Calculated properties

| compound | system | method | activation entropy at 298 K and 1 bar (from separated reactants, singlet path) [J/(mol K)] | zero-point contribution to the activation enthalpy (from separated reactants, singlet path) [kJ/mol] |
|---|---|---|---|---|
| gas-phase reaction MoOF4 + Si(NH2)4 → Mo(OSi(NH2)3)(NH2)F4 | second reactant: a molecular model of an amino group; surface modeled: silicon nitride | ωB97X-D3(BJ) (ωB97X-V for some structures) | -173.0 | 5.5 |